With r2SCAN+D3(BJ), we obtain for CuI (space group P4/nmm) (remark: doubtful: it includes the strain energy of another functional's geometry) a total energy per atom referenced to the zinc-blende (B3) structure of 6.97 meV/atom.
With DFT (LDA), we obtain for aluminium antimonide (space group Cmcm) (remark: doubtful: it includes the strain energy of another functional's geometry) a total energy per atom referenced to the zinc-blende (B3) structure of 193.6 meV/atom.
Calculations on moissanite-6H (carborundum) (initialized in form 2 of P63mc) with DFT-PBEsol yield a total energy per atom referenced to the zinc-blende (B3) structure of -0.99 meV/atom.
With BLYP, we obtain for boron monophosphide (space group P-6m2) (remark: doubtful: it includes the strain energy of another functional's geometry) a total energy per atom referenced to the zinc-blende (B3) structure of 1498 meV/atom.